Relaxed structures from a DFT study of the etch step (*N)SiF3 + HCl(g) + NH3(g) → *NH + NH3(g) + SiClF3(g) (HCl breaking the last Si-N back bond, with NH3 as the proton's relay; once the site has reacted with 2 HF) on β-Si3N4(0001) with 6.0 NH2 and 6.0 NH per nm²

They can include metastable forms, forms that only their symmetry keeps from distorting, and reference structures, such as a clean host or a free molecule. Many lattices were held, and may come from another functional. Learned potentials proposed many of the starting structures, and made any amorphous part.

A slab (1 Cl, 3 F, 49 H, 69 N and 45 Si atoms), relaxed in r2SCAN+rVV10 with the first 60 atoms held:
167
Lattice="13.1581 0 0 -6.5791 11.3953 0 0 0 25" pbc="T T F"
H 10.91 0.98 6
H 6.86 1.36 6
H 1.97 1.46 6
H 4.33 4.77 6
H 0.28 5.16 6
H 8.55 5.26 6
H -2.25 8.57 6
H 6.86 8.96 6
H 1.97 9.06 6
H 4.55 1.87 6.36
H -0.66 2.73 6.36
H 9.27 3 6.36
H -2.03 5.66 6.36
H 5.92 6.52 6.36
H 2.69 6.8 6.36
H 4.55 9.46 6.36
H -0.66 10.32 6.36
H -3.89 10.6 6.36
N 8.77 0 7.2
Si 10.49 0.21 7.2
Si 7.73 1.38 7.2
Si 1.52 2.21 7.2
N -0.2 2.39 7.2
N 4.61 2.43 7.2
N 8.75 2.78 7.2
N 2.19 3.8 7.2
Si 3.91 4.01 7.2
Si 1.15 5.18 7.2
Si 8.1 6.01 7.2
N -1.97 6.22 7.2
N 6.38 6.19 7.2
N 2.17 6.58 7.2
N 8.768 7.6 7.2
Si -2.67 7.81 7.2
Si 7.73 8.98 7.2
Si 1.52 9.8 7.2
N -0.2 9.99 7.2
N 4.61 10.02 7.2
N -4.41 10.38 7.2
N 4.39 0 8.65
N 10.98 1.02 8.65
N 1.97 1.37 8.65
N 6.78 1.41 8.65
Si 5.06 1.59 8.65
Si -1.15 2.42 8.65
Si 9.25 3.59 8.65
N -2.19 3.8 8.65
N 4.41 4.82 8.65
N 0.2 5.2 8.65
N 8.55 5.17 8.65
Si -1.52 5.39 8.65
Si 5.43 6.22 8.65
Si 2.67 7.38 8.65
N 4.39 7.6 8.65
N -2.17 8.62 8.65
N 1.97 8.97 8.65
N 6.78 9 8.65
Si 5.06 9.19 8.65
Si -1.15 10.02 8.65
Si -3.91 11.18 8.65
N 8.77 0.005 10.122
Si 10.489 0.197 10.102
Si 7.74 1.396 10.102
Si 1.51 2.216 10.092
N -0.216 2.399 10.093
N 4.637 2.418 10.097
N 8.761 2.799 10.1
Si 3.928 3.996 10.118
Si 1.166 5.185 10.091
Si 8.088 6.008 10.101
N -1.949 6.215 10.099
N 6.358 6.182 10.099
N 2.176 6.595 10.102
N -4.384 7.594 10.122
Si -2.663 7.801 10.11
Si 7.738 8.979 10.105
Si 1.506 9.813 10.098
N -0.215 9.984 10.095
N 4.62 10.008 10.1
N -4.393 10.374 10.094
N 2.204 3.805 10.161
N 2.03 1.357 11.457
Si 5.081 1.569 11.55
Si -1.169 2.407 11.544
N 0.224 5.181 11.544
Si -3.887 11.184 11.544
N 10.977 1.004 11.553
N 6.801 1.424 11.556
Si 9.246 3.611 11.56
N 4.4 4.797 11.591
N 8.554 5.191 11.553
Si -1.503 5.388 11.56
Si 5.415 6.207 11.559
Si 2.657 7.421 11.558
N -2.163 8.593 11.564
N 1.963 8.993 11.553
N 6.804 9.012 11.564
Si 5.087 9.185 11.564
Si -1.149 9.986 11.563
N -2.191 3.802 11.662
N 4.379 7.595 11.666
N -2.17 11.375 11.653
H 2.275 1.989 12.216
N -0.188 2.424 12.942
N 4.538 2.421 12.924
N 8.739 2.743 12.944
N 6.461 6.238 12.905
N -0.141 10.002 12.942
N 4.58 10.056 12.947
N -4.449 10.39 12.946
Si 10.478 0.227 13.023
Si 7.719 1.371 13.023
H 0.465 1.649 13.001
Si 1.176 5.145 12.964
Si 8.152 6.04 13.01
N -1.958 6.262 12.953
N 2.11 6.572 12.954
Si 7.744 8.984 13.038
Si 1.549 9.818 13.021
Si 3.985 4.023 13.096
Si -2.646 7.833 13.063
N 8.773 0.014 13.17
N -4.359 7.626 13.158
N 2.288 3.929 13.463
H 2.88 6.515 13.622
H 4.135 9.429 13.621
H -0.502 10.654 13.638
H 4.214 1.806 13.663
H 9.469 2.751 13.652
H -2.372 5.653 13.658
H 6.027 6.75 13.665
H -0.782 2.413 13.763
H -3.879 10.574 13.768
N 6.727 1.294 14.431
H -0.645 4.49 14.402
N 8.695 5.223 14.428
N 2.145 9.011 14.429
N 10.905 1.082 14.474
N 0.279 4.895 14.502
N 4.607 4.886 14.452
H 5.61 4.954 14.547
N -2.157 8.537 14.538
N 6.871 9.027 14.522
H 6.077 2.043 14.623
H 8.358 4.295 14.638
H 1.817 8.077 14.626
H -1.189 8.821 14.599
H 6.01 9.55 14.586
H 11.828 0.948 14.872
H -2.746 9.215 15.011
Si 1.703 3.561 15.054
H 0.181 5.718 15.09
H 6.882 8.231 15.141
H 10.237 0.918 15.218
H 7.187 0.983 15.276
H 4.169 4.698 15.345
H 8.807 5.793 15.255
H 2.162 9.578 15.267
F 2.865 2.423 15.4
F 0.526 2.588 15.583
H -4.914 10.33 15.638
H 2.423 0.433 15.837
N -4.094 10.826 15.989
F 2.146 4.575 16.229
H -6.042 11.349 16.9
H -3.942 10.63 16.97
Cl 5.939 11.306 17.445

A slab (1 Cl, 3 F, 49 H, 69 N and 45 Si atoms), relaxed in r2SCAN+rVV10 with the first 60 atoms held:
167
Lattice="13.1581 0 0 -6.5791 11.3953 0 0 0 25" pbc="T T F"
H 10.91 0.98 6
H 6.86 1.36 6
H 1.97 1.46 6
H 4.33 4.77 6
H 0.28 5.16 6
H 8.55 5.26 6
H -2.25 8.57 6
H 6.86 8.96 6
H 1.97 9.06 6
H 4.55 1.87 6.36
H -0.66 2.73 6.36
H 9.27 3 6.36
H -2.03 5.66 6.36
H 5.92 6.52 6.36
H 2.69 6.8 6.36
H 4.55 9.46 6.36
H -0.66 10.32 6.36
H -3.89 10.6 6.36
N 8.77 0 7.2
Si 10.49 0.21 7.2
Si 7.73 1.38 7.2
Si 1.52 2.21 7.2
N -0.2 2.39 7.2
N 4.61 2.43 7.2
N 8.75 2.78 7.2
N 2.19 3.8 7.2
Si 3.91 4.01 7.2
Si 1.15 5.18 7.2
Si 8.1 6.01 7.2
N -1.97 6.22 7.2
N 6.38 6.19 7.2
N 2.17 6.58 7.2
N 8.768 7.6 7.2
Si -2.67 7.81 7.2
Si 7.73 8.98 7.2
Si 1.52 9.8 7.2
N -0.2 9.99 7.2
N 4.61 10.02 7.2
N -4.41 10.38 7.2
N 4.39 0 8.65
N 10.98 1.02 8.65
N 1.97 1.37 8.65
N 6.78 1.41 8.65
Si 5.06 1.59 8.65
Si -1.15 2.42 8.65
Si 9.25 3.59 8.65
N -2.19 3.8 8.65
N 4.41 4.82 8.65
N 0.2 5.2 8.65
N 8.55 5.17 8.65
Si -1.52 5.39 8.65
Si 5.43 6.22 8.65
Si 2.67 7.38 8.65
N 4.39 7.6 8.65
N -2.17 8.62 8.65
N 1.97 8.97 8.65
N 6.78 9 8.65
Si 5.06 9.19 8.65
Si -1.15 10.02 8.65
Si -3.91 11.18 8.65
N 8.77 0.005 10.123
Si 10.489 0.197 10.102
Si 7.74 1.396 10.102
Si 1.51 2.216 10.092
N -0.216 2.399 10.094
N 4.637 2.419 10.097
N 8.761 2.799 10.099
Si 3.928 3.996 10.117
Si 1.166 5.185 10.091
Si 8.088 6.008 10.101
N -1.949 6.215 10.099
N 6.358 6.182 10.099
N 2.176 6.595 10.102
N -4.384 7.594 10.122
Si -2.662 7.801 10.11
Si 7.738 8.98 10.105
Si 1.506 9.813 10.098
N -0.215 9.984 10.095
N 4.62 10.008 10.1
N -4.392 10.374 10.094
N 2.204 3.805 10.16
N 2.03 1.356 11.457
Si 5.081 1.569 11.55
Si -1.169 2.407 11.544
N 0.224 5.181 11.544
Si -3.888 11.183 11.545
N 10.977 1.004 11.554
N 6.801 1.424 11.556
Si 9.246 3.611 11.56
N 4.4 4.798 11.59
N 8.554 5.191 11.553
Si -1.503 5.388 11.56
Si 5.416 6.207 11.559
Si 2.657 7.42 11.559
N -2.162 8.593 11.564
N 1.963 8.993 11.553
N 6.804 9.012 11.564
Si 5.087 9.185 11.564
Si -1.15 9.986 11.563
N -2.191 3.802 11.662
N 4.379 7.595 11.666
N -2.17 11.376 11.653
H 2.273 1.988 12.217
N -0.189 2.421 12.943
N 4.539 2.422 12.923
N 8.739 2.743 12.944
N 6.461 6.238 12.905
N -0.142 10.004 12.942
N 4.58 10.055 12.948
N -4.448 10.39 12.946
Si 10.477 0.226 13.023
Si 7.719 1.371 13.023
H 0.461 1.643 13.001
Si 1.176 5.145 12.964
Si 8.152 6.04 13.011
N -1.958 6.262 12.953
N 2.109 6.571 12.954
Si 7.745 8.984 13.037
Si 1.548 9.818 13.021
Si 3.985 4.023 13.094
Si -2.645 7.833 13.063
N 8.773 0.014 13.171
N -4.358 7.626 13.159
N 2.287 3.927 13.458
H 2.88 6.514 13.622
H 4.132 9.428 13.621
H -0.502 10.659 13.636
H 4.211 1.807 13.661
H 9.469 2.753 13.653
H -2.372 5.653 13.658
H 6.029 6.758 13.662
H -0.784 2.408 13.763
H -3.875 10.57 13.767
N 6.727 1.294 14.432
H -0.646 4.482 14.396
N 8.696 5.222 14.428
N 2.143 9.01 14.429
N 10.904 1.08 14.476
N 0.278 4.888 14.5
N 4.604 4.888 14.451
H 5.606 4.961 14.545
N -2.157 8.542 14.536
N 6.868 9.022 14.519
H 6.075 2.042 14.621
H 8.357 4.294 14.636
H 1.813 8.076 14.623
H -1.192 8.836 14.597
H 6.005 9.541 14.585
H 11.826 0.947 14.875
Si 1.701 3.55 15.047
H -2.755 9.206 15.018
H 0.177 5.709 15.091
H 6.89 8.231 15.144
H 10.234 0.917 15.218
H 7.187 0.984 15.277
H 4.166 4.699 15.343
H 8.808 5.79 15.256
H 2.148 9.576 15.267
F 2.861 2.407 15.382
F 0.525 2.579 15.583
H -4.922 10.332 15.639
H 2.434 0.424 15.835
N -4.094 10.816 15.989
F 2.149 4.558 16.226
H -6.044 11.387 16.903
H -3.95 10.623 16.972
Cl 5.955 11.321 17.483

A slab (1 Cl, 3 F, 49 H, 69 N and 45 Si atoms), relaxed in r2SCAN+rVV10 with the first 60 atoms held:
167
Lattice="13.1581 0 0 -6.5791 11.3953 0 0 0 25" pbc="T T F"
H 10.91 0.98 6
H 6.86 1.36 6
H 1.97 1.46 6
H 4.33 4.77 6
H 0.28 5.16 6
H 8.55 5.26 6
H -2.25 8.57 6
H 6.86 8.96 6
H 1.97 9.06 6
H 4.55 1.87 6.36
H -0.66 2.73 6.36
H 9.27 3 6.36
H -2.03 5.66 6.36
H 5.92 6.52 6.36
H 2.69 6.8 6.36
H 4.55 9.46 6.36
H -0.66 10.32 6.36
H -3.89 10.6 6.36
N 8.77 0 7.2
Si 10.49 0.21 7.2
Si 7.73 1.38 7.2
Si 1.52 2.21 7.2
N -0.2 2.39 7.2
N 4.61 2.43 7.2
N 8.75 2.78 7.2
N 2.19 3.8 7.2
Si 3.91 4.01 7.2
Si 1.15 5.18 7.2
Si 8.1 6.01 7.2
N -1.97 6.22 7.2
N 6.38 6.19 7.2
N 2.17 6.58 7.2
N 8.768 7.6 7.2
Si -2.67 7.81 7.2
Si 7.73 8.98 7.2
Si 1.52 9.8 7.2
N -0.2 9.99 7.2
N 4.61 10.02 7.2
N -4.41 10.38 7.2
N 4.39 0 8.65
N 10.98 1.02 8.65
N 1.97 1.37 8.65
N 6.78 1.41 8.65
Si 5.06 1.59 8.65
Si -1.15 2.42 8.65
Si 9.25 3.59 8.65
N -2.19 3.8 8.65
N 4.41 4.82 8.65
N 0.2 5.2 8.65
N 8.55 5.17 8.65
Si -1.52 5.39 8.65
Si 5.43 6.22 8.65
Si 2.67 7.38 8.65
N 4.39 7.6 8.65
N -2.17 8.62 8.65
N 1.97 8.97 8.65
N 6.78 9 8.65
Si 5.06 9.19 8.65
Si -1.15 10.02 8.65
Si -3.91 11.18 8.65
N 8.779 0.015 10.111
Si 10.497 0.204 10.109
Si 7.739 1.396 10.103
Si 1.516 2.214 10.09
N -0.213 2.407 10.102
N 4.635 2.419 10.096
N 8.768 2.799 10.102
N 2.203 3.802 10.136
Si 3.924 3.995 10.11
Si 1.164 5.179 10.085
Si 8.082 6.001 10.103
N -1.962 6.216 10.097
N 6.351 6.174 10.106
N 2.173 6.59 10.102
N 8.767 7.587 10.116
Si -2.674 7.805 10.107
Si 7.732 8.971 10.1
Si 1.519 9.82 10.095
N -0.208 9.987 10.098
N 4.624 10.012 10.1
N -4.396 10.364 10.096
N 2.015 1.346 11.454
Si 5.077 1.561 11.55
N 0.204 5.168 11.522
N 2.01 9.014 11.533
Si -3.892 11.177 11.547
N 11.003 1.007 11.57
N 6.794 1.415 11.552
Si -1.15 2.417 11.557
Si 9.246 3.601 11.568
N 4.391 4.794 11.59
N 8.547 5.181 11.556
Si -1.512 5.398 11.558
Si 5.408 6.2 11.571
Si 2.645 7.424 11.554
N -2.196 8.61 11.562
N 6.789 8.974 11.552
Si 5.074 9.175 11.559
Si -1.148 9.988 11.563
N -2.178 11.371 11.63
N -2.181 3.8 11.696
N 4.37 7.586 11.676
H 2.224 1.979 12.224
H 0.331 1.393 12.942
N 4.511 2.396 12.931
N 8.72 2.735 12.938
Si 1.153 5.155 12.945
N 6.428 6.214 12.948
N 2.032 6.605 12.94
N -0.143 9.942 12.934
N 4.602 10.059 12.949
Si 10.458 0.209 13.025
Si 7.713 1.351 13.029
N -0.164 2.286 13.029
Si 3.885 3.981 13.041
Si 8.132 6.025 13.013
N -1.976 6.27 12.954
Si -2.671 7.836 13.045
Si 7.719 8.976 13.022
Si 1.541 9.797 13.016
N -4.472 10.381 12.952
N -4.384 7.619 13.138
N 2.184 11.39 13.102
N 2.203 3.862 13.278
H 4.066 1.758 13.585
H -2.418 5.657 13.642
H 6.108 6.916 13.619
H 4.214 9.425 13.648
H -0.895 2.143 13.733
H 9.407 2.792 13.684
H 2.647 6.767 13.73
H -0.704 9.734 13.765
H -4.336 10.92 13.801
H -0.795 4.549 14.267
N 0.199 4.709 14.394
H 5.502 5.02 14.354
N 8.709 5.213 14.423
N 6.744 8.884 14.45
N 10.84 1.028 14.5
N 6.872 1.424 14.523
F 2.055 1.634 14.5
H 6.099 2.079 14.533
N 4.527 4.752 14.496
N -2.129 8.614 14.481
N 2.112 9.022 14.456
Si 1.266 3.1 14.613
H 6.113 9.655 14.624
H 8.342 4.298 14.65
H 1.506 8.297 14.842
H 6.546 0.537 14.886
H 11.712 0.944 15.007
H -1.442 8.125 15.055
H -2.81 9.082 15.061
H 10.071 1.109 15.152
H 4.495 4.038 15.225
H 0.266 5.393 15.174
H 8.8 5.79 15.249
H 2.24 9.714 15.189
H 7.274 8.654 15.282
F 0.099 2.446 15.584
H 3.617 5.77 15.581
F 2.156 3.698 15.877
H 2.159 6.548 16.332
Cl 0.309 7.116 16.449
N 3.158 6.178 16.463
H 3.734 6.921 16.847
H 3.074 5.41 17.125

A slab (3 F, 45 H, 68 N and 45 Si atoms), relaxed in r2SCAN+rVV10 with the first 60 atoms held:
161
Lattice="13.1581 0 0 -6.5791 11.3953 0 0 0 25" pbc="T T F"
H 10.91 0.98 6
H 6.86 1.36 6
H 1.97 1.46 6
H 4.33 4.77 6
H 0.28 5.16 6
H 8.55 5.26 6
H -2.25 8.57 6
H 6.86 8.96 6
H 1.97 9.06 6
H 4.55 1.87 6.36
H -0.66 2.73 6.36
H 9.27 3 6.36
H -2.03 5.66 6.36
H 5.92 6.52 6.36
H 2.69 6.8 6.36
H 4.55 9.46 6.36
H -0.66 10.32 6.36
H -3.89 10.6 6.36
N 8.77 0 7.2
Si 10.49 0.21 7.2
Si 7.73 1.38 7.2
Si 1.52 2.21 7.2
N -0.2 2.39 7.2
N 4.61 2.43 7.2
N 8.75 2.78 7.2
N 2.19 3.8 7.2
Si 3.91 4.01 7.2
Si 1.15 5.18 7.2
Si 8.1 6.01 7.2
N -1.97 6.22 7.2
N 6.38 6.19 7.2
N 2.17 6.58 7.2
N 8.768 7.6 7.2
Si -2.67 7.81 7.2
Si 7.73 8.98 7.2
Si 1.52 9.8 7.2
N -0.2 9.99 7.2
N 4.61 10.02 7.2
N -4.41 10.38 7.2
N 4.39 0 8.65
N 10.98 1.02 8.65
N 1.97 1.37 8.65
N 6.78 1.41 8.65
Si 5.06 1.59 8.65
Si -1.15 2.42 8.65
Si 9.25 3.59 8.65
N -2.19 3.8 8.65
N 4.41 4.82 8.65
N 0.2 5.2 8.65
N 8.55 5.17 8.65
Si -1.52 5.39 8.65
Si 5.43 6.22 8.65
Si 2.67 7.38 8.65
N 4.39 7.6 8.65
N -2.17 8.62 8.65
N 1.97 8.97 8.65
N 6.78 9 8.65
Si 5.06 9.19 8.65
Si -1.15 10.02 8.65
Si -3.91 11.18 8.65
N 8.78 0.009 10.118
Si 10.498 0.203 10.109
Si 7.739 1.393 10.103
Si 1.516 2.214 10.091
N -0.215 2.409 10.104
N 4.633 2.418 10.095
N 8.77 2.795 10.101
N 2.198 3.803 10.134
Si 3.922 3.995 10.109
Si 1.164 5.183 10.085
Si 8.081 6.001 10.102
N -1.962 6.218 10.098
N 6.353 6.172 10.105
N 2.174 6.592 10.101
N 8.767 7.588 10.115
Si -2.676 7.806 10.103
Si 7.732 8.973 10.101
Si 1.518 9.814 10.098
N -0.209 9.988 10.098
N 4.624 10.011 10.1
N -4.393 10.364 10.097
N 2.01 1.346 11.458
N 0.206 5.193 11.532
N 1.993 8.995 11.542
Si -3.892 11.18 11.548
N 11.001 1.008 11.573
N 6.797 1.413 11.552
Si 5.079 1.574 11.554
Si -1.153 2.419 11.557
Si 9.247 3.601 11.565
N 4.383 4.791 11.578
N 8.556 5.183 11.553
Si -1.513 5.403 11.56
Si 5.406 6.187 11.571
Si 2.66 7.416 11.558
N -2.196 8.614 11.558
N 6.791 8.98 11.55
Si 5.078 9.173 11.559
Si -1.153 9.999 11.559
N -2.179 11.382 11.632
N -2.18 3.805 11.696
N 4.379 7.584 11.666
H 2.239 1.986 12.218
H 0.322 1.403 12.948
N 4.537 2.421 12.935
N 8.727 2.734 12.937
Si 1.183 5.155 12.932
N 6.431 6.195 12.937
N -0.15 9.952 12.931
N 4.596 10.056 12.945
Si 10.453 0.204 13.025
Si 7.712 1.356 13.032
N -0.172 2.298 13.035
Si 8.123 6.021 13.007
N -1.98 6.271 12.966
N 2.112 6.576 12.963
Si -2.686 7.838 13.028
Si 7.714 8.977 13.024
Si 1.534 9.797 13.016
N -4.458 10.372 12.953
Si 3.893 4 13.056
N -4.388 7.616 13.136
N 2.176 11.386 13.112
N 2.194 3.835 13.256
H 4.149 1.789 13.63
H -2.484 5.655 13.611
H 2.897 6.474 13.614
H 6.068 6.828 13.649
H 4.2 9.425 13.643
H -0.91 2.153 13.733
H 9.42 2.781 13.678
H -0.712 9.775 13.765
H -4.37 10.937 13.792
H -0.785 4.693 14.328
N 0.224 4.755 14.405
N 4.38 4.907 14.437
N 8.721 5.213 14.419
N 6.747 8.889 14.446
N 2.107 9.017 14.441
N 10.838 1.033 14.495
N 6.883 1.441 14.531
F 2.027 1.6 14.489
N -2.145 8.632 14.473
H 6.165 2.154 14.589
Si 1.265 3.072 14.587
H 8.346 4.297 14.628
H 5.365 5.055 14.6
H 1.828 8.068 14.635
H 6.086 9.629 14.632
H 6.502 0.57 14.879
H 11.707 0.927 15.002
H -1.494 8.112 15.046
H -2.846 9.074 15.05
H 10.069 1.091 15.151
H 0.43 5.331 15.217
H 8.724 5.793 15.249
H 3.888 4.635 15.28
H 7.236 8.61 15.286
H 2.128 9.591 15.273
F 0.071 2.464 15.56
F 2.123 3.684 15.854

A slab (1 Cl, 3 F, 49 H, 69 N and 45 Si atoms), relaxed in r2SCAN+rVV10 with the first 60 atoms held:
167
Lattice="13.1581 0 0 -6.5791 11.3953 0 0 0 25" pbc="T T F"
H 10.91 0.98 6
H 6.86 1.36 6
H 1.97 1.46 6
H 4.33 4.77 6
H 0.28 5.16 6
H 8.55 5.26 6
H -2.25 8.57 6
H 6.86 8.96 6
H 1.97 9.06 6
H 4.55 1.87 6.36
H -0.66 2.73 6.36
H 9.27 3 6.36
H -2.03 5.66 6.36
H 5.92 6.52 6.36
H 2.69 6.8 6.36
H 4.55 9.46 6.36
H -0.66 10.32 6.36
H -3.89 10.6 6.36
N 8.77 0 7.2
Si 10.49 0.21 7.2
Si 7.73 1.38 7.2
Si 1.52 2.21 7.2
N -0.2 2.39 7.2
N 4.61 2.43 7.2
N 8.75 2.78 7.2
N 2.19 3.8 7.2
Si 3.91 4.01 7.2
Si 1.15 5.18 7.2
Si 8.1 6.01 7.2
N -1.97 6.22 7.2
N 6.38 6.19 7.2
N 2.17 6.58 7.2
N 8.768 7.6 7.2
Si -2.67 7.81 7.2
Si 7.73 8.98 7.2
Si 1.52 9.8 7.2
N -0.2 9.99 7.2
N 4.61 10.02 7.2
N -4.41 10.38 7.2
N 4.39 0 8.65
N 10.98 1.02 8.65
N 1.97 1.37 8.65
N 6.78 1.41 8.65
Si 5.06 1.59 8.65
Si -1.15 2.42 8.65
Si 9.25 3.59 8.65
N -2.19 3.8 8.65
N 4.41 4.82 8.65
N 0.2 5.2 8.65
N 8.55 5.17 8.65
Si -1.52 5.39 8.65
Si 5.43 6.22 8.65
Si 2.67 7.38 8.65
N 4.39 7.6 8.65
N -2.17 8.62 8.65
N 1.97 8.97 8.65
N 6.78 9 8.65
Si 5.06 9.19 8.65
Si -1.15 10.02 8.65
Si -3.91 11.18 8.65
N 8.777 0.011 10.109
Si 10.494 0.203 10.106
Si 7.739 1.395 10.102
Si 1.516 2.214 10.091
N -0.214 2.405 10.1
N 4.636 2.419 10.096
N 8.766 2.798 10.101
N 2.203 3.803 10.138
Si 3.924 3.995 10.111
Si 1.163 5.18 10.086
Si 8.084 6.002 10.103
N -1.96 6.217 10.098
N 6.354 6.177 10.105
N 2.173 6.591 10.099
N 8.769 7.588 10.116
Si -2.672 7.805 10.108
Si 7.734 8.972 10.101
Si 1.517 9.819 10.093
N -0.209 9.985 10.099
N 4.623 10.01 10.101
N -4.396 10.366 10.098
N 2.017 1.35 11.457
N 0.205 5.174 11.526
N 2.008 9.008 11.535
Si -3.894 11.181 11.55
N 10.994 1.007 11.564
N 6.796 1.41 11.551
Si 5.079 1.565 11.552
Si -1.154 2.413 11.553
Si 9.245 3.601 11.567
N 4.393 4.797 11.586
N 8.55 5.183 11.555
Si -1.513 5.395 11.559
Si 5.414 6.198 11.572
Si 2.65 7.42 11.551
N -2.195 8.61 11.566
N 6.791 8.974 11.553
Si 5.078 9.176 11.559
Si -1.151 9.991 11.564
N -2.179 11.375 11.634
N -2.183 3.799 11.69
N 4.374 7.585 11.684
H 2.216 1.982 12.231
N 4.534 2.41 12.934
N 8.718 2.738 12.939
Si 1.155 5.149 12.947
N 6.434 6.202 12.945
N 2.054 6.595 12.941
N -0.145 9.948 12.935
N 4.604 10.068 12.943
Si 10.458 0.218 13.023
H 0.329 1.411 12.963
Si 7.712 1.354 13.03
N -0.173 2.301 13.01
Si 3.904 3.991 13.045
Si 8.135 6.022 13.016
N -1.972 6.267 12.956
Si -2.668 7.832 13.049
Si 7.721 8.973 13.024
Si 1.539 9.804 13.005
N -4.473 10.381 12.954
N -4.382 7.617 13.144
N 2.184 11.391 13.1
N 2.221 3.872 13.29
H 4.111 1.778 13.608
H -2.405 5.654 13.649
H 2.78 6.595 13.647
H 6.096 6.868 13.64
H -0.884 2.201 13.737
H 9.409 2.788 13.682
H 4.259 9.441 13.666
H -0.704 9.719 13.763
H -4.315 10.907 13.807
H -0.763 4.553 14.326
N 0.232 4.726 14.418
N 8.714 5.214 14.427
N 10.834 1.033 14.5
N 6.881 1.421 14.529
F 2.094 1.665 14.529
N 4.501 4.79 14.502
H 5.513 4.898 14.493
N -2.112 8.602 14.487
N 6.74 8.891 14.454
N 2.063 9.037 14.484
H 6.145 2.115 14.578
H 6.152 9.694 14.636
Si 1.326 3.139 14.665
H 8.358 4.297 14.657
H 1.407 8.322 14.82
H 6.516 0.542 14.874
H 11.715 0.98 14.995
H -1.435 8.097 15.06
H -2.786 9.074 15.071
H 10.07 1.091 15.161
H 0.321 5.424 15.189
H 2.067 9.759 15.203
H 4.224 4.196 15.285
H 8.809 5.793 15.252
H 7.273 8.651 15.281
H 3.794 6.142 15.417
H 3.289 7.793 15.417
F 0.135 2.468 15.587
F 2.207 3.744 15.909
N 3.382 6.936 15.999
H 2.385 6.741 16.308
Cl 0.381 7.081 16.486
H 3.967 7.12 16.808

A slab (3 F, 45 H, 68 N and 45 Si atoms), relaxed in r2SCAN+rVV10 with the first 60 atoms held:
161
Lattice="13.1581 0 0 -6.5791 11.3953 0 0 0 25" pbc="T T F"
H 10.91 0.98 6
H 6.86 1.36 6
H 1.97 1.46 6
H 4.33 4.77 6
H 0.28 5.16 6
H 8.55 5.26 6
H -2.25 8.57 6
H 6.86 8.96 6
H 1.97 9.06 6
H 4.55 1.87 6.36
H -0.66 2.73 6.36
H 9.27 3 6.36
H -2.03 5.66 6.36
H 5.92 6.52 6.36
H 2.69 6.8 6.36
H 4.55 9.46 6.36
H -0.66 10.32 6.36
H -3.89 10.6 6.36
N 8.77 0 7.2
Si 10.49 0.21 7.2
Si 7.73 1.38 7.2
Si 1.52 2.21 7.2
N -0.2 2.39 7.2
N 4.61 2.43 7.2
N 8.75 2.78 7.2
N 2.19 3.8 7.2
Si 3.91 4.01 7.2
Si 1.15 5.18 7.2
Si 8.1 6.01 7.2
N -1.97 6.22 7.2
N 6.38 6.19 7.2
N 2.17 6.58 7.2
N 8.768 7.6 7.2
Si -2.67 7.81 7.2
Si 7.73 8.98 7.2
Si 1.52 9.8 7.2
N -0.2 9.99 7.2
N 4.61 10.02 7.2
N -4.41 10.38 7.2
N 4.39 0 8.65
N 10.98 1.02 8.65
N 1.97 1.37 8.65
N 6.78 1.41 8.65
Si 5.06 1.59 8.65
Si -1.15 2.42 8.65
Si 9.25 3.59 8.65
N -2.19 3.8 8.65
N 4.41 4.82 8.65
N 0.2 5.2 8.65
N 8.55 5.17 8.65
Si -1.52 5.39 8.65
Si 5.43 6.22 8.65
Si 2.67 7.38 8.65
N 4.39 7.6 8.65
N -2.17 8.62 8.65
N 1.97 8.97 8.65
N 6.78 9 8.65
Si 5.06 9.19 8.65
Si -1.15 10.02 8.65
Si -3.91 11.18 8.65
N 8.78 0.009 10.117
Si 10.498 0.203 10.109
Si 7.739 1.393 10.103
Si 1.516 2.214 10.091
N -0.215 2.408 10.104
N 4.633 2.418 10.095
N 8.77 2.795 10.101
N 2.198 3.803 10.134
Si 3.922 3.995 10.109
Si 1.164 5.183 10.085
Si 8.081 6.001 10.102
N -1.962 6.218 10.098
N 6.353 6.172 10.105
N 2.174 6.592 10.101
N 8.767 7.587 10.116
Si -2.676 7.805 10.103
Si 7.732 8.973 10.101
Si 1.518 9.814 10.098
N -0.209 9.988 10.098
N 4.624 10.012 10.1
N -4.393 10.364 10.097
N 2.011 1.346 11.457
N 0.205 5.193 11.532
N 1.993 8.996 11.542
Si -3.892 11.18 11.548
N 11.001 1.009 11.573
N 6.797 1.413 11.552
Si 5.079 1.574 11.554
Si -1.153 2.419 11.557
Si 9.247 3.6 11.565
N 4.383 4.791 11.578
N 8.556 5.183 11.553
Si -1.513 5.403 11.561
Si 5.406 6.188 11.571
Si 2.66 7.417 11.558
N -2.196 8.614 11.558
N 6.791 8.98 11.55
Si 5.078 9.173 11.558
Si -1.152 9.999 11.559
N -2.178 11.382 11.632
N -2.18 3.805 11.697
N 4.379 7.585 11.666
H 2.239 1.986 12.217
H 0.321 1.401 12.948
N 4.536 2.421 12.935
N 8.727 2.734 12.938
Si 1.183 5.155 12.933
N 6.43 6.196 12.937
N -0.15 9.952 12.932
N 4.597 10.056 12.944
Si 10.453 0.204 13.025
Si 7.711 1.356 13.032
N -0.171 2.297 13.035
Si 8.123 6.021 13.007
N -1.981 6.271 12.966
N 2.111 6.577 12.964
Si -2.686 7.838 13.028
Si 7.715 8.977 13.024
Si 1.534 9.797 13.016
N -4.458 10.372 12.953
Si 3.893 4.001 13.057
N -4.389 7.616 13.137
N 2.176 11.387 13.112
N 2.194 3.836 13.256
H 4.148 1.79 13.63
H -2.484 5.655 13.611
H 2.896 6.476 13.615
H 6.069 6.834 13.647
H 4.202 9.425 13.643
H -0.909 2.153 13.733
H 9.422 2.778 13.677
H -0.712 9.776 13.765
H -4.372 10.939 13.791
H -0.786 4.695 14.328
N 0.224 4.755 14.404
N 4.38 4.907 14.437
N 8.719 5.213 14.419
N 6.747 8.891 14.446
N 2.11 9.02 14.441
N 10.837 1.031 14.496
N 6.882 1.442 14.531
F 2.027 1.598 14.487
N -2.145 8.632 14.474
H 6.171 2.161 14.588
Si 1.264 3.07 14.585
H 8.346 4.295 14.624
H 5.365 5.06 14.598
H 1.83 8.073 14.642
H 6.086 9.631 14.63
H 6.492 0.574 14.874
H 11.708 0.929 15.002
H -1.495 8.11 15.045
H -2.848 9.07 15.051
H 10.069 1.085 15.153
H 0.432 5.328 15.218
H 3.89 4.629 15.281
H 8.716 5.791 15.251
H 7.236 8.612 15.286
H 2.138 9.598 15.269
F 0.07 2.463 15.559
F 2.122 3.682 15.853
